Formula & System & Method & Remark & Result \\
\hline
reaction Co(iPr-dad)2* → Co(iPr-dad)* + iPr-dad* on Co/Si-terminated CoSi(100) precovered with 3.8 I per nm² & 1.56 nm² cell, iPr-dad: 1,4-diisopropyl-1,4-diazabutadiene & harmonic transition-state theory on RPBE//rev-vdW-DF2 & the barrier may be too high, as the path starts above the reactants' lowest state; the search may have missed a lower arrangement of the layer; a lower path may have been missed; any barrier to entering the layer is left out; DFT didn't follow the whole path; may be too fast, as any rise to the separated fragments isn't counted & decadic logarithm of the reactive sticking coefficient at 300 °C in the absence of blocking by the layer -34.9 \\
decomposition of surface-bound CH3OH to surface-bound CH3O and H on Rh(211) with 2.8 coadsorbed CH2CHCH2 per nm² & surface cell area 1.07 nm² & harmonic transition-state theory on RPBE//rev-vdW-DF2 & any barrier to entering the layer is left out & decadic logarithm of the reactive sticking coefficient at 300 °C in the absence of blocking by the layer -12.3 \\
CH3CH2I(ads) → CH3CHI(ads) + H(ads) on chd-precovered (1.9 nm⁻²) Ru(0001) & 1.59 nm² cell, chd: 1,3-cyclohexadiene & harmonic transition-state theory on optB88-vdW//rev-vdW-DF2 & the same calculation in rev-vdW-DF2 missed its lab check on clean surfaces' barriers; any barrier to entering the layer is left out; only an estimate, as no saddle converged; further bonds break past the saddle & decadic logarithm of the reactive sticking coefficient at 300 °C in the absence of blocking by the layer -3.9 \\
reaction Mo((CH3)3CN)2(N(CH3)2)2* → Mo((CH3)3CN)(N(CH3)2)2* + (CH3)3CN* on Mo(110) precovered with 14.3 Al per nm² & surface cell area 1.75 nm² & harmonic transition-state theory on RPBE//rev-vdW-DF2 & the saddle has no imaginary mode on a rigid slab; may be too fast, as any rise to the separated fragments isn't counted & common logarithm of the reaction probability per molecule striking the surface from the gas at 300 °C -28.2 \\